Calculated properties

r²SCAN predicts that orthorhombic Ca2GaSi3 (space group Imm2, No. 44) has an E_f of -0.5 eV/atom.

r²SCAN predicts that Cs3Pb2Br3Cl4 (space group Immm) has an electronic band gap at the r2SCAN level without SOC of 2.47 eV.